Relaxed structures from a DFT study of interstitial H at the (011) twin boundary in monoclinic HfO2

They can include metastable forms and reference structures, such as a clean host or a free molecule. Learned potentials proposed many of the starting structures, and made any amorphous part.

A periodic cell (HHf108O216, charge +1), relaxed in r2SCAN:
325
Lattice="9.3556 -7.3571 0 5.9847 7.3571 0 -0.0218 0.1695 32.8333" pbc="T T T"
O 9.594 -6.777 0.291
O 5.352 0.58 0.29
O 10.466 0.58 0.291
O 5.899 -1.998 1.177
O 11.013 -1.998 1.178
O 6.771 5.359 1.177
Hf 8.968 -5.044 1.53
O 8.277 -2.935 1.516
O 2.98 0.91 1.492
O 8.093 0.909 1.492
O 13.206 0.909 1.492
Hf 4.726 2.314 1.53
Hf 9.84 2.313 1.53
O 4.035 4.422 1.516
O 9.149 4.422 1.516
Hf 4.276 -0.907 1.715
Hf 9.389 -0.907 1.716
Hf 14.502 -0.907 1.715
O 10.696 -4.463 2.382
O 6.455 2.894 2.381
O 11.568 2.894 2.383
O 9.501 -6.77 2.756
O 5.26 0.587 2.755
O 10.373 0.587 2.756
Hf 6.73 -2.827 3.025
Hf 11.843 -2.827 3.026
Hf 7.601 4.53 3.024
O 2.657 -0.9 3.265
O 7.77 -0.9 3.267
O 12.883 -0.9 3.267
O 7.866 -4.682 3.433
Hf 2.012 1.132 3.412
Hf 7.126 1.132 3.412
Hf 12.239 1.132 3.412
O 3.624 2.675 3.433
O 8.738 2.675 3.433
O 4.956 -1.938 3.538
O 10.068 -1.94 3.539
O 5.827 5.417 3.537
O 10.293 -5.464 4.984
O 6.051 1.892 4.983
O 11.165 1.893 4.984
O 7.361 -2.765 5.064
O 12.474 -2.765 5.065
Hf 3.85 -1.274 5.117
Hf 8.964 -1.274 5.119
Hf 14.078 -1.275 5.117
O 8.234 4.593 5.063
O 3.184 0.762 5.218
O 8.297 0.762 5.221
O 13.412 0.763 5.22
Hf 8.504 -4.637 5.481
Hf 4.261 2.722 5.481
Hf 9.375 2.721 5.48
O 5.588 -0.686 6.044
O 10.702 -0.684 6.04
O 6.464 6.672 6.036
O 4.535 -3.04 6.099
O 9.645 -3.04 6.104
O 5.408 4.317 6.098
Hf 1.615 0.884 6.723
Hf 6.726 0.886 6.723
Hf 11.841 0.886 6.724
O 6.94 -4.527 6.984
Hf 6.299 -2.484 6.985
Hf 11.41 -2.484 6.988
O 2.694 2.826 6.983
O 7.811 2.83 6.984
Hf 7.174 4.875 6.984
O 2.757 -0.995 7.112
O 7.864 -0.998 7.114
O 12.978 -0.997 7.109
O 9.211 -5.585 7.293
O 4.966 1.775 7.291
O 10.085 1.777 7.295
O 5.152 -1.864 8.582
O 10.269 -1.84 8.577
O 6.026 5.509 8.566
O 2.259 0.924 8.766
O 7.375 0.932 8.762
O 12.481 0.934 8.762
Hf 8.071 -4.947 8.854
O 7.429 -2.897 8.89
O 12.539 -2.899 8.884
Hf 3.817 2.411 8.852
Hf 8.942 2.415 8.853
O 8.311 4.464 8.889
Hf 3.405 -0.952 9.13
Hf 8.512 -0.961 9.131
Hf 13.619 -0.957 9.123
O 5.589 2.974 9.744
O 8.776 -6.743 9.821
O 9.833 -4.386 9.765
O 4.551 0.62 9.818
O 9.644 0.614 9.834
O 10.693 2.974 9.779
Hf 6.716 4.558 10.348
Hf 5.869 -2.818 10.357
Hf 10.98 -2.793 10.373
O 1.8 -0.852 10.638
O 12.053 -0.834 10.646
O 6.915 -0.822 10.681
Hf 1.155 1.211 10.726
Hf 6.302 1.236 10.706
Hf 11.392 1.195 10.733
O 7.008 -4.662 10.804
O 2.766 2.692 10.804
O 7.885 2.706 10.802
O 9.181 -1.97 10.88
O 4.104 -1.899 10.931
O 4.943 5.394 10.878
H 5.253 -0.839 12.13
O 9.417 -5.493 12.327
O 5.196 1.859 12.323
O 10.296 1.87 12.331
O 6.491 -2.741 12.44
O 11.623 -2.748 12.432
Hf 2.843 -1.251 12.436
Hf 13.23 -1.21 12.442
O 7.352 4.596 12.43
Hf 8.144 -1.207 12.454
O 2.358 0.803 12.591
O 7.486 0.834 12.612
O 12.592 0.828 12.602
Hf 7.644 -4.604 12.83
Hf 3.412 2.745 12.823
Hf 8.529 2.749 12.832
O 4.907 -0.658 13.017
O 10.003 -0.662 13.1
O 5.746 6.685 13.118
O 8.795 -2.964 13.483
O 4.549 4.379 13.469
O 9.657 4.405 13.474
Hf 0.737 0.837 14.15
Hf 10.979 0.827 14.146
Hf 5.93 0.908 14.192
O 11.218 -4.503 14.34
Hf 10.535 -2.395 14.332
O 6.097 -4.495 14.361
Hf 5.415 -2.434 14.361
O 2.018 -0.993 14.379
O 7.141 -0.983 14.371
O 12.277 -0.987 14.376
O 6.967 2.856 14.364
Hf 6.234 4.979 14.387
O 8.474 -5.426 14.681
O 4.25 1.924 14.677
O 9.352 1.925 14.683
O 4.754 -0.646 15.42
O 9.903 -0.653 15.557
O 5.656 6.737 15.579
Hf 7.361 -4.658 16.134
O 6.568 -2.73 16.148
O 11.687 -2.739 16.139
Hf 3.106 2.688 16.116
Hf 8.251 2.713 16.133
O 7.457 4.628 16.145
Hf 2.931 -1.096 16.198
Hf 8.038 -1.098 16.198
Hf 13.136 -1.078 16.208
O 1.917 0.904 16.21
O 7.012 0.915 16.202
O 12.133 0.907 16.219
O 9.065 -2.955 16.337
O 3.982 -2.95 16.314
O 4.857 4.425 16.29
O 8.501 -5.463 17.594
O 4.269 1.912 17.584
O 9.374 1.898 17.596
Hf 5.346 -2.593 17.901
Hf 10.444 -2.592 17.883
Hf 6.205 4.772 17.882
O 6.105 -4.563 18.014
O 11.214 -4.563 18.006
O 1.739 -1.071 17.952
O 6.854 -1.059 17.953
O 11.966 -1.073 17.959
O 6.978 2.8 18.009
Hf 0.77 0.823 18.115
Hf 5.888 0.843 18.13
Hf 10.998 0.826 18.125
O 4.346 -0.756 18.24
O 9.472 -0.759 18.305
O 14.585 -0.761 18.311
O 8.861 -3.139 19.099
O 4.619 4.217 19.083
O 9.734 4.225 19.088
Hf 7.654 -4.714 19.473
Hf 3.402 2.649 19.465
Hf 8.522 2.652 19.476
O 2.302 0.757 19.662
O 7.415 0.764 19.674
O 12.526 0.754 19.672
Hf 2.921 -1.289 19.77
Hf 8.04 -1.292 19.78
Hf 13.15 -1.297 19.781
O 6.475 -2.732 19.87
O 11.593 -2.744 19.873
O 7.354 4.622 19.873
O 9.281 -5.884 19.97
O 5.031 1.466 19.97
O 10.152 1.482 19.974
O 4.228 -1.629 21.282
O 9.34 -1.634 21.292
O 5.095 5.717 21.293
O 6.974 -4.7 21.471
O 2.733 2.652 21.47
O 7.845 2.657 21.474
Hf 1.162 1.195 21.571
Hf 6.275 1.196 21.575
Hf 11.39 1.195 21.574
O 1.84 -0.82 21.658
O 6.954 -0.82 21.663
O 12.065 -0.822 21.665
Hf 5.834 -2.776 21.889
Hf 10.949 -2.779 21.89
Hf 6.708 4.58 21.89
O 9.705 -4.327 22.277
O 5.462 3.031 22.276
O 10.576 3.033 22.279
O 8.876 -6.7 22.685
O 4.635 0.657 22.688
O 9.748 0.658 22.687
Hf 3.403 -0.89 23.125
Hf 8.518 -0.891 23.129
Hf 13.631 -0.891 23.129
O 7.41 -2.847 23.34
O 12.524 -2.849 23.341
O 8.283 4.511 23.34
Hf 8.077 -4.874 23.436
Hf 3.834 2.483 23.435
Hf 8.948 2.484 23.437
O 2.271 1.026 23.532
O 7.384 1.027 23.533
O 12.498 1.027 23.533
O 5.041 -1.994 23.7
O 10.155 -1.996 23.703
O 5.914 5.362 23.703
O 9.325 -5.264 24.98
O 5.083 2.094 24.98
O 10.197 2.093 24.98
O 2.736 -0.925 25.146
O 7.849 -0.925 25.147
O 12.963 -0.926 25.147
O 6.957 -4.411 25.343
Hf 6.288 -2.385 25.264
Hf 11.401 -2.385 25.265
O 2.714 2.945 25.343
O 7.829 2.946 25.343
Hf 7.16 4.973 25.265
Hf 1.604 0.986 25.568
Hf 6.717 0.986 25.568
Hf 11.831 0.986 25.568
O 5.485 -0.56 25.998
O 10.599 -0.56 25.999
O 6.357 6.797 26
O 4.656 -2.933 26.404
O 9.77 -2.933 26.405
O 5.528 4.424 26.405
Hf 8.528 -4.483 26.808
Hf 4.286 2.874 26.808
Hf 9.4 2.874 26.808
O 3.172 0.917 27.021
O 8.285 0.917 27.021
O 13.399 0.917 27.021
Hf 3.848 -1.098 27.131
Hf 8.961 -1.098 27.131
Hf 14.075 -1.098 27.131
O 7.387 -2.552 27.212
O 12.501 -2.553 27.212
O 8.26 4.805 27.212
O 10.142 -5.624 27.388
O 5.9 1.733 27.388
O 11.014 1.734 27.389
O 5.086 -1.383 28.715
O 10.2 -1.383 28.715
O 5.958 5.975 28.715
O 7.883 -4.519 28.81
O 3.641 2.838 28.81
O 8.754 2.838 28.81
Hf 2.085 1.393 28.918
Hf 7.198 1.393 28.918
Hf 12.312 1.393 28.919
O 2.713 -0.659 29.02
O 7.826 -0.66 29.02
O 12.94 -0.66 29.02
Hf 6.714 -2.553 29.229
Hf 11.828 -2.552 29.23
Hf 7.586 4.805 29.229
O 5.497 -4.12 29.586
O 10.61 -4.12 29.586
O 6.368 3.237 29.586
O 0.64 0.855 30.37
O 5.753 0.855 30.369
O 10.867 0.855 30.37
Hf 4.237 -0.729 30.58
Hf 9.351 -0.729 30.58
Hf 14.464 -0.729 30.58
O 8.262 -2.706 30.682
O 3.26 1.173 30.736
O 8.374 1.173 30.736
O 13.487 1.173 30.736
O 4.02 4.651 30.682
O 9.133 4.651 30.682
Hf 9.038 -4.672 30.819
Hf 4.796 2.685 30.819
Hf 9.909 2.685 30.819
O 5.867 -1.799 31.095
O 10.98 -1.798 31.095
O 6.738 5.559 31.095
O 10.423 -4.305 32.348
O 6.181 3.052 32.347
O 11.294 3.052 32.348
O 3.103 -0.812 32.476
O 8.216 -0.812 32.476
O 13.329 -0.812 32.476
Hf 2.091 1.188 32.498
Hf 7.205 1.187 32.498
Hf 12.318 1.187 32.499
O 7.806 -4.528 32.562
Hf 7.006 -2.608 32.571
Hf 12.119 -2.608 32.571
O 3.564 2.829 32.562
O 8.677 2.828 32.562
Hf 7.877 4.749 32.571

A periodic cell (HHf108O216, charge +1), relaxed in r2SCAN:
325
Lattice="9.3556 -7.3571 0 5.9847 7.3571 0 -0.0218 0.1695 32.8333" pbc="T T T"
O 9.648 -6.736 0.224
O 5.406 0.621 0.224
O 10.52 0.621 0.223
O 5.953 -1.96 1.113
O 11.066 -1.959 1.113
O 6.824 5.398 1.113
O 3.035 0.944 1.432
O 8.148 0.944 1.432
O 13.262 0.944 1.432
Hf 9.02 -5.005 1.476
O 8.331 -2.897 1.454
Hf 4.778 2.352 1.476
Hf 9.891 2.352 1.476
O 4.089 4.461 1.454
O 9.202 4.46 1.454
Hf 4.329 -0.871 1.657
Hf 9.442 -0.871 1.657
Hf 14.556 -0.871 1.657
O 10.753 -4.426 2.315
O 6.51 2.931 2.315
O 11.624 2.931 2.314
O 9.556 -6.733 2.693
O 5.314 0.624 2.693
O 10.427 0.624 2.692
Hf 6.783 -2.788 2.965
Hf 11.896 -2.787 2.965
Hf 7.654 4.57 2.965
O 2.709 -0.862 3.203
O 7.822 -0.863 3.203
O 12.936 -0.862 3.203
O 7.92 -4.644 3.368
Hf 2.066 1.171 3.352
Hf 7.179 1.17 3.352
Hf 12.292 1.17 3.352
O 3.678 2.713 3.368
O 8.792 2.713 3.368
O 5.007 -1.904 3.473
O 10.12 -1.904 3.473
O 5.878 5.454 3.474
O 10.346 -5.42 4.916
O 6.104 1.937 4.917
O 11.217 1.937 4.916
O 7.414 -2.727 4.997
O 12.528 -2.727 4.997
O 8.285 4.63 4.997
Hf 3.903 -1.233 5.057
Hf 9.017 -1.233 5.057
Hf 14.13 -1.233 5.057
O 3.237 0.804 5.153
O 8.351 0.804 5.153
O 13.464 0.804 5.153
Hf 8.556 -4.595 5.419
Hf 4.314 2.763 5.419
Hf 9.427 2.762 5.419
O 4.585 -2.999 6.037
O 9.699 -2.999 6.037
O 5.644 -0.643 5.968
O 10.758 -0.643 5.967
O 5.456 4.358 6.038
O 6.515 6.714 5.969
Hf 1.665 0.929 6.659
Hf 6.779 0.929 6.66
Hf 11.892 0.929 6.66
O 6.989 -4.488 6.915
Hf 6.352 -2.442 6.92
Hf 11.466 -2.442 6.921
O 2.748 2.871 6.916
O 7.861 2.87 6.915
Hf 7.223 4.915 6.922
O 2.805 -0.954 7.039
O 7.919 -0.954 7.039
O 13.033 -0.954 7.04
O 9.26 -5.543 7.224
O 5.018 1.814 7.225
O 10.131 1.813 7.225
O 5.212 -1.799 8.504
O 10.325 -1.799 8.504
O 6.082 5.556 8.506
O 2.309 0.975 8.691
O 7.422 0.976 8.692
O 12.536 0.974 8.692
Hf 8.118 -4.899 8.789
O 7.483 -2.853 8.811
O 12.599 -2.852 8.813
Hf 3.878 2.459 8.79
Hf 8.99 2.459 8.79
O 8.355 4.505 8.812
Hf 3.45 -0.914 9.055
Hf 8.562 -0.914 9.056
Hf 13.676 -0.913 9.057
O 9.884 -4.341 9.689
O 5.641 3.018 9.693
O 10.756 3.015 9.689
O 8.828 -6.697 9.758
O 4.583 0.66 9.761
O 9.696 0.659 9.761
Hf 5.914 -2.748 10.293
Hf 11.027 -2.747 10.293
Hf 6.786 4.61 10.296
O 1.878 -0.787 10.575
O 6.991 -0.788 10.572
O 12.104 -0.789 10.572
Hf 1.216 1.251 10.647
O 7.058 -4.612 10.731
Hf 6.327 1.249 10.653
Hf 11.439 1.249 10.653
O 2.816 2.747 10.732
O 7.928 2.749 10.733
O 4.126 -1.921 10.814
O 9.24 -1.921 10.814
O 5.005 5.448 10.824
O 9.467 -5.448 12.255
O 5.225 1.918 12.256
O 10.336 1.918 12.256
O 6.55 -2.697 12.358
O 11.662 -2.695 12.359
Hf 3.049 -1.159 12.361
Hf 8.161 -1.157 12.361
Hf 13.267 -1.16 12.364
O 7.413 4.666 12.366
O 2.407 0.877 12.522
O 7.521 0.877 12.519
O 12.632 0.875 12.519
Hf 7.687 -4.563 12.749
Hf 3.448 2.797 12.751
Hf 8.557 2.799 12.753
O 4.905 -0.607 13.05
O 10.017 -0.61 13.05
O 5.751 6.748 13.104
O 8.824 -2.921 13.421
O 4.578 4.437 13.431
O 9.695 4.443 13.42
Hf 0.801 0.9 14.055
Hf 5.909 0.888 14.059
Hf 11.01 0.893 14.06
Hf 5.459 -2.348 14.228
Hf 10.563 -2.346 14.235
Hf 6.322 5.008 14.245
O 6.147 -4.455 14.267
O 11.266 -4.446 14.275
O 2.059 -0.924 14.283
O 7.189 -0.925 14.285
O 12.294 -0.927 14.284
O 7.011 2.905 14.268
O 8.528 -5.39 14.619
O 4.281 1.961 14.621
O 9.386 1.966 14.616
O 4.829 -0.648 15.533
O 9.935 -0.63 15.534
O 5.703 6.749 15.624
Hf 7.405 -4.604 16.044
O 6.577 -2.688 16.038
O 11.68 -2.68 16.049
O 7.434 4.663 16.043
Hf 2.936 -1.063 16.08
Hf 8.044 -1.049 16.097
Hf 13.143 -1.032 16.087
O 1.945 0.963 16.139
O 7.042 0.958 16.148
O 12.158 0.954 16.143
Hf 3.188 2.781 16.051
Hf 8.26 2.751 16.052
O 3.932 -2.928 16.292
O 9.054 -2.924 16.317
O 4.805 4.443 16.317
O 4.286 1.929 17.541
O 9.386 1.909 17.531
O 8.495 -5.444 17.558
Hf 5.333 -2.499 17.765
Hf 10.479 -2.528 17.794
Hf 6.237 4.84 17.81
O 6.082 -4.487 17.902
O 11.246 -4.505 17.941
O 1.841 -1.039 17.856
O 6.932 -1.028 17.88
O 12.067 -1.028 17.889
Hf 0.836 0.861 17.947
O 7.013 2.871 17.949
Hf 11.025 0.863 18.041
Hf 5.937 0.876 18.054
O 4.452 -0.691 18.322
O 9.577 -0.716 18.333
O 5.412 6.684 18.469
O 8.9 -3.114 19.044
O 4.654 4.271 19.028
O 9.774 4.273 19.021
Hf 7.521 -4.592 19.367
Hf 3.463 2.695 19.396
Hf 8.568 2.706 19.399
O 2.27 0.794 19.616
O 7.461 0.801 19.61
O 12.605 0.826 19.611
H 9.806 -4.615 19.738
Hf 13.201 -1.254 19.732
Hf 2.966 -1.248 19.715
Hf 8.087 -1.249 19.72
O 6.504 -2.701 19.791
O 11.619 -2.715 19.819
O 7.396 4.673 19.821
O 9.428 -5.502 19.913
O 5.088 1.547 19.922
O 10.229 1.563 19.904
O 4.265 -1.613 21.242
O 9.376 -1.619 21.246
O 5.124 5.718 21.261
O 7.016 -4.635 21.404
O 2.814 2.695 21.42
O 7.901 2.697 21.41
Hf 6.329 1.237 21.51
Hf 11.433 1.242 21.519
O 1.9 -0.787 21.626
O 6.996 -0.786 21.596
O 12.114 -0.773 21.598
Hf 1.293 1.217 21.603
Hf 5.883 -2.734 21.835
Hf 11.014 -2.72 21.846
Hf 6.766 4.62 21.834
O 10.634 3.071 22.245
O 9.808 -4.284 22.282
O 5.54 3.068 22.259
O 8.909 -6.645 22.53
O 4.677 0.697 22.622
O 9.79 0.697 22.608
Hf 3.476 -0.87 23.083
Hf 8.567 -0.854 23.072
Hf 13.687 -0.849 23.072
O 7.472 -2.808 23.285
O 12.592 -2.798 23.294
O 8.341 4.543 23.294
Hf 8.135 -4.826 23.37
Hf 3.905 2.531 23.387
Hf 8.994 2.518 23.381
O 2.318 1.065 23.473
O 7.434 1.055 23.474
O 12.563 1.066 23.47
O 5.11 -1.955 23.648
O 5.989 5.442 23.649
O 10.227 -1.921 23.65
O 9.362 -5.269 24.915
O 5.135 2.117 24.928
O 10.244 2.113 24.92
O 2.794 -0.88 25.092
O 7.908 -0.889 25.093
O 13.023 -0.881 25.091
Hf 6.351 -2.351 25.219
Hf 11.462 -2.345 25.215
Hf 7.218 5.009 25.215
O 7.013 -4.376 25.281
O 2.769 2.979 25.282
O 7.879 2.978 25.287
Hf 1.658 1.02 25.528
Hf 6.776 1.018 25.516
Hf 11.889 1.023 25.511
O 5.544 -0.527 25.948
O 10.665 -0.526 25.96
O 6.423 6.829 25.965
O 4.708 -2.899 26.339
O 9.816 -2.903 26.327
O 5.576 4.459 26.335
Hf 8.58 -4.453 26.751
Hf 4.341 2.907 26.756
Hf 9.455 2.906 26.752
O 8.344 0.949 26.966
O 3.231 0.953 26.971
O 13.457 0.952 26.966
Hf 3.905 -1.064 27.079
Hf 9.018 -1.065 27.077
Hf 14.128 -1.064 27.079
O 7.442 -2.52 27.154
O 12.555 -2.52 27.154
O 8.315 4.84 27.153
O 10.203 -5.579 27.327
O 5.959 1.771 27.33
O 11.076 1.777 27.325
O 7.94 -4.484 28.748
O 5.141 -1.353 28.657
O 10.251 -1.36 28.656
O 8.811 2.873 28.75
O 6.009 6 28.658
O 3.698 2.874 28.753
Hf 2.142 1.428 28.867
Hf 7.254 1.427 28.864
Hf 12.367 1.428 28.862
O 2.768 -0.625 28.963
O 7.882 -0.626 28.961
O 12.994 -0.625 28.961
Hf 6.77 -2.519 29.175
Hf 11.883 -2.519 29.176
Hf 7.641 4.838 29.174
O 5.553 -4.086 29.526
O 10.666 -4.087 29.527
O 6.424 3.271 29.526
O 0.688 0.888 30.299
O 5.803 0.889 30.302
O 10.914 0.888 30.296
Hf 4.291 -0.694 30.526
Hf 9.404 -0.694 30.525
Hf 14.518 -0.694 30.525
O 8.317 -2.674 30.624
O 4.076 4.685 30.625
O 9.189 4.684 30.624
O 3.312 1.21 30.679
O 8.426 1.209 30.678
O 13.539 1.21 30.677
Hf 9.095 -4.639 30.764
Hf 4.854 2.719 30.765
Hf 9.966 2.718 30.763
O 5.924 -1.761 31.034
O 11.038 -1.76 31.034
O 6.795 5.597 31.034
O 10.486 -4.267 32.279
O 6.245 3.091 32.28
O 11.358 3.091 32.278
O 3.158 -0.776 32.413
O 8.271 -0.776 32.413
O 13.384 -0.775 32.414
Hf 2.148 1.223 32.444
Hf 7.262 1.223 32.443
Hf 12.376 1.223 32.444
O 7.865 -4.493 32.506
Hf 7.06 -2.575 32.513
Hf 12.173 -2.574 32.513
O 3.623 2.864 32.506
O 8.737 2.864 32.505
Hf 7.931 4.782 32.513
